Calculated properties

Formula & Symmetry & Case & Theory & Remark & Result \\
\hline
surface reaction Ir(CH2CHCH2)3_ads → Ir(CH2CHCH2)2(CH2CHCH)_ads + H_ads on Ir(111) with 5.6 × 10¹⁴ cm⁻² of preadsorbed CO & - & 1.61 nm² cell & r²SCAN+rVV10//rev-vdW-DF2 & the same calculation in rev-vdW-DF2 missed its lab check on clean surfaces' barriers; the barrier may be too high, as the path starts above the reactants' lowest state; any barrier to entering the layer is left out & transition-state energy relative to the gas-phase reactant -0.89 eV \\
monoclinic P21/c HfO2 co-doped with Y (6.25%) and V (6.25%) on the cation sublattice & - & stress-free, one quasi-random Hf28Y2V2O64 cell & DFT (PBEsol) & not checked against measurements & one third of the trace of the optical dielectric tensor 5.22 \\
fluorinated monoclinic HfO2(-111), with 18.3 F per nm², after adding 6.1 HF per nm² & - & one impact of a neutral 50 eV Ar atom, incident along the normal, aimed at a point 0.1 Å from the highest Hf atom, on a line that passes 1.11 Å from F 1.6 Å above the top and 1.72 Å from F 1.2 Å above the top, slab at 0 K, at the moment of the greatest force on the projectile & PBEsol on r²SCAN geometries & not checked against measurements; one trajectory, not a mean & PE vs. resting slab + distant projectile 24.58 eV \\
interstitial H in amorphous In2O3 (in cells of 150 atoms) & - & - & HSE06 (relaxed in HSE06) & a learned potential made the glass; not checked against measurements & standard deviation over sites of the lowest single-hop barrier for proton transfer to another O, charge +1 0.25 eV \\
*HCOOH → *HCOO + *H on Mo(321) predosed with chlorine to 7.2 atoms nm⁻² & - & 1.11 nm² cell & optB88-vdW//rev-vdW-DF2 & not checked against measurements; the layer rearranges into a higher form than its reference, and a lower one may exist & reaction energy relative to isolated adsorbed species, without coadsorbate interactions -0.81 eV \\
Si0.5Ge0.5(100) with coadsorbed OH (on every dimer Si) and H (on every dimer Ge) in an alternating-side pattern along the row & - & etch step (*GeH)(*Si)2Si(OH) + HF(g) + HF(g) → (*GeH)(*Si)SiF(OH) + *SiH + HF(g) (HF breaking the Si-Si back bond, with a second HF as the proton's relay), at the Si that starts bonded to O at 1.66, Si at 2.35, Si at 2.36 and Ge at 2.47 Å, whose 2.35 Å bond breaks, 1.22 nm² cell & r²SCAN+rVV10 & its k-points omit Γ, so the gap may be too wide; one random arrangement of the alloy & E_HOMO − E_vac of the slab before reaction -4.73 eV; pre-reaction lowest unoccupied energy level of the slab with respect to vacuum -3.24 eV; position of the slab's highest occupied electronic level after the step and loss of any gaseous product (vacuum level set to zero) -4.94 eV; E_LUMO of the reacted slab (E_vac = 0, any gas product removed) -3.30 eV \\
4H-carborundum & P63mc, #186 & (P_Si + C_i) complex, in its lowest form at each charge & HSE06 hybrid DFT & the spin is unsure; not checked against measurements & (0/+1) CTL above the VBM 1.48 eV; pressure derivative of the (+1/0) level position above the valence-band maximum -5 meV/GPa; shift per unit pressure of the (+1/0) trap depth measured from the conduction band edge, E_C − E_T 8 meV/GPa \\
beta-gallia & C2/m, #12 & (Be_Ga + Zr_Ga) complex, charge +1, spin 1/2, on the Ga site with 4 O at a mean 1.84 Å and the Ga site with 6 O at a mean 2.00 Å, about C1 symmetry, nucleus: Ga with 6 O at 1.91 to 2.11 Å, 2.11 Å from the atom with the most spin & DD-PBE0 on HSE06 geometries & - & ⁶⁹Ga quadrupolar coupling constant C_Q 23.4 MHz; spin density integrated over the atom's Voronoi cell -0.006 electrons \\
wurtzite gallium(III) nitride & - & (Cd_Ga + Sn_Ga) complex, charge +1, spin 1/2, about Cs symmetry, nucleus: Ga with 4 N at 1.92 to 1.98 Å, 5.2 Å from the atom with the most spin, mean of 2 alike & HSE06 hybrid DFT & - & ⁶⁹Ga quadrupolar coupling constant C_Q 13.2 MHz; quadrupolar asymmetry parameter η_Q 0.43; spin density integrated over the atom's Voronoi cell 0.002 electrons; integrated s spin density inside the atomic PAW sphere -0.001 electrons; N_p↑ − N_p↓ in the atom's PAW sphere 0.002 electrons; d-orbital spin population in the atom's PAW sphere 0.002 electrons \\
bilayer of H-MoSTe (Te-Mo-S from the bottom) on H-MoSTe (S-Mo-Te from the bottom) sliding from AbA BcB to AbA CaC stacking & - & sites lettered from the bottom, anions in capitals & rev-vdW-DF2 & not checked against measurements & lattice constant (fixed at the monolayer value) 3.342 Å; change in electrostatic potential difference across the slab (vacuum above minus vacuum below) 43.5 mV; switchable 2D polarization (half the absolute change in out-of-plane dipole moment per unit area) 0.192 pC/m; 2D elastic coefficient C11 for an individual layer 110.9 N/m; 2D elastic coefficient C12 for an individual layer 23.5 N/m \\
a-In-Ga-O (cation ratio In:Ga = 1:2) & - & O atom (bonded to 3 Ga; 3.62 Å from the defect) at an O vacancy holding one H (charge -1; as H on metal; the missing O was bonded to 1 In and 2 Ga; nearest metals Ga at 1.8 Å, In at 2.1 Å, Ga at 2.4 Å, In at 3.0 Å and Ga at 3.6 Å) & LAK on r²SCAN geometries & such values missed their lab check; a learned potential made the glass; it may ionize in a larger cell; metals trap two of the electrons, and in HSE06 such forms are almost never as stable as charge +1 & electric quadrupole coupling constant C_Q of the O-17 nucleus 5.88 MHz \\
a-In-Zn-O (cation ratio In:Zn = 1:1) & - & O atom (bonded to 1 In and 3 Zn at 2.02 to 2.23 Å), defect-free, quenched sample 6 & r²SCAN with semicore states & such values missed their lab check; a learned potential made the glass & electric quadrupole coupling constant C_Q of the O-17 nucleus 3.17 MHz \\